{"formula": "ZnPbSSe", "sg": "P3m1", "xc": "r2SCAN", "effective mass of electrons [m_0]": 0.22}
{"formula": "LiPt2B", "sg": "P-3m1", "xc": "mBEEF", "density of states within about 0.2 eV of the Fermi energy [states/eV per atom]": 0.260, "average electron speed at the Fermi level [10⁵ m/s]": 5.891}
{"formula": "Ti3Pb2O8", "sg": "C2/m", "case": "+0.5% biaxial strain in the (010) plane", "xc": "PBEsol", "theoretical smallest direct gap [eV]": 1.745}
{"formula": "Cu8NiTi3", "sg": "P-3m1", "xc": "PBEsol", "heat of formation [eV/atom]": 0.00}
{"formula": "Ta3P5", "sg": "Cmcm", "case": "+3% biaxial strain in the (010) plane", "xc": "TM", "remark": "doubtful: this method may have relaxed the cell to another structure than the given one", "mean atomic volume [Å^3/atom]": 17.4}
{"formula": "Al3InP2Sb2", "sg": "Cm", "case": "+1% biaxial strain in the (001) plane", "xc": "HSE06", "longest Al–X distance (X = first-shell neighbor) [angstrom]": 2.689, "perpendicular strain ε⊥ along the (001) normal [%]": -0.798}
{"formula": "TaGeAs", "sg": "I4mm", "xc": "HSE06", "Debye temperature ΘD from the average sound velocity [K]": 407.0}
{"formula": "Ni2Ga2Sn", "sg": "P-3m1", "xc": "r2SCAN", "heat of formation [eV/atom]": -0.24}